{"compound": "gas-phase reaction Ni(MeCp)2 + H2 → Ni(MeCp)H + MeCpH", "method": "PBE0-D3(BJ)", "remark": "not checked against measurements; the saddle lies below the separated products; oxidative addition wasn't searched", "activation enthalpy at 298 K (one step, from separated reactants) [kJ/mol]": 134.7, "activation entropy at 298 K and 1 bar (one step, from separated reactants) [J/(mol K)]": -114}